First-principles data

compound	space group	system	method	remark	surface energy γ [J/m²]
InGa2BAs4	Cm	(010) surface, 3.9 Å film	r2SCAN	-	0.42
La2AsSe	I41/amd	(001) surface, 9.1 Å film	MS1	doubtful: it includes the strain energy of another functional's geometry	0.55
Hf2CN4	P-3m1	(10-11) surface, 8.5 Å film	HSE06	-	0.93
NbAu2	I4/mmm	(001) surface, 6.0 Å film	PBEsol	-	1.34
Ta4PtNi	P4/mcc	(101) surface, 7.8 Å film	EAM (force field)	-	2.13
ullmannite-type IrSbSe	P213	(001) surface, 6.2 Å film	HSE06	-	1.16
RbTlAu2I4	I222	(001) surface, 13.0 Å film	PET-MAD-S 1.6 (machine-learned potential)	-	0.11
GdRuSi	P4/nmm	(100) surface, 6.3 Å film	MACE-MPA-0 (machine-learned potential)	-	1.59
HfIrIn	P-62m	(10-10) surface, 15.5 Å film	vdW-DF3-opt1	doubtful: it includes the strain energy of another functional's geometry	2.01
VP4	C2/c	(001) surface, 5.4 Å film	HSE06	doubtful: it includes the strain energy of another functional's geometry	0.95
ErOs2Si2	I4/mmm	(100) surface, 4.1 Å film	PBEsol	-	2.42
In5Sn2Bi4	P2/m	(001) surface, 11.0 Å film	WC	doubtful: it includes the strain energy of another functional's geometry	0.38
Y3Au4Ga2	C2/m	(010) surface, 4.5 Å film	PBEsol	-	1.32
HfCoAl2	Cmcm	(001) surface, 6.6 Å film	MACE-MPA-0 (machine-learned potential)	-	2.05
CaYS2	P4/mmm	(110) surface, 8.3 Å film	r2SCAN	-	0.59
ordered Sr0.5Ca0.5Si2	I-4m2	(100) surface, 8.6 Å film	HSE06	doubtful: it includes the strain energy of another functional's geometry	0.79
FePd2Au	P4/mmm	(110) surface, 7.8 Å film	r2SCAN	-	1.55
IrCo4Ni3	P3m1	(11-20) surface, 3.8 Å film	r2SCAN	doubtful: the cell isn't fully relaxed	2.50
Ca3PdGa3Ge2	P-62m	(10-10) surface, 6.0 Å film	r2SCAN	-	1.08
Ni3AgSn3	Cm	(010) surface, 6.1 Å film	PBEsol	-	1.13
MgZr3N4	I4/mmm	(100) surface, 11.3 Å film	vdW-DF3-opt1	doubtful: it includes the strain energy of another functional's geometry	1.69
ZrW2MoN2	P4mm	(110) surface, 6.4 Å film	PET-MAD-S 1.6 (machine-learned potential)	-	1.98
Y2PtSi	Amm2	(010) surface, 5.9 Å film	r2SCAN+SOC	-	1.49
SrAgCu	P-6m2	(11-20) surface, 13.4 Å film	PET-OMAD-S (machine-learned potential)	-	0.79
Y2RhPd	Fm-3m	(110) surface, 9.7 Å film	r2SCAN	-	1.18
PtPd2Te6	R-3	(11-20) surface, 10.5 Å film	LDA	doubtful: it includes the strain energy of another functional's geometry	0.88
CaRhSiN	P4/nmm	(100) surface, 7.7 Å film	HSE06	doubtful: it includes the strain energy of another functional's geometry	1.41
CaCo4In6	I-42m	(001) surface, 4.8 Å film	r2SCAN	-	1.13
BaYNO	Pca21	(110) surface, 10.9 Å film	r2SCAN+rVV10	-	0.77
Ca4PtAu	P4/mmm	(101) surface, 16.2 Å film	mBEEF	doubtful: it includes the strain energy of another functional's geometry	0.44
Mg3Y3CuZn2	P-62m	(10-10) surface, 19.2 Å film	r2SCAN-L	doubtful: it includes the strain energy of another functional's geometry	1.25
Ba2NiP	R3m	(11-20) surface, 6.1 Å film	PBEsol	-	0.54